Simulation summary

Crystal & Symmetry & Case & Method & Remark & Density of states within about 0.4 eV of the Fermi energy [states/eV per atom] \\
\hline
In3NAsSb & P3m1, #156 & substitutional Se impurity at the As site, 1 in 4 & r²SCAN & doubtful & 0.191 \\
AlGa3N3As & P3m1, #156 & substitutional C impurity at the N site (site 1 of 6), 16.7% C & GGA-PBE & - & 0.126 \\
Zr3CN2 & P-3m1, #164 & neutral Zr vacancy defect (site 3 of 3), 36-atom cell & AM05 & - & 0.244 \\
dinickel silicide (Ni2Si) & Pnma, #62 & - & GGA-PBEsol & - & 0.417 \\
PbSi5Ge6 & P3m1, #156 & substitutional Ga impurity at the Si site (site 3 of 5), 5% Ga & GGA-PBEsol & - & 0.102 \\
Ti2MgO4 & Cmcm, #63 & - & TPSS & - & 0.415 \\
MnP-type platinum silicide (010) & - & 7.3 Å film & GGA-PBE & - & 0.412 \\
NbHfCN & R3m, #160 & substitutional W impurity at the Nb site, 1 in 7 & rev-vdW-DF2 & - & 0.324 \\